| Compound | expt. | Functional | νTO(Γ) [cm^-1] |
|---|---|---|---|
| cubic CeO₂ | zone-centre TO phonon = 274 cm⁻¹ (F1u mode) | BEEF-vdW | 245 |